DFT results

Crystal, Space group, System, Theory, Result
La₂Si₂O₇, "Fd3̄m, No. 227", "-2.4% uniaxial strain along [001], other dimensions held", MACE-MPA-0+D3(BJ) (machine-learned potential), total energy per atom referenced to zero strain 7.061 meV/atom; longitudinal stress in uniaxial tension (+) or compression (−) -8.544 GPa
B₄NPAs₂, "R3m, No. 160", -, PBEsol, heat of formation -0.02 eV per atom